Q: What does HISS give for In2BiSb (indium bismuth antimonide) [P-4m2]?
A: The calculated band-gap energy is 0.00 eV.